At the r2SCAN+rVV10 level, Cs2KCu2Cl6 (C2/m) shows an E_f of -1.59 eV per atom.
According to r2SCAN+U, K2SrU2O7 (I4/mmm) has an E_f of -3.14 eV per atom.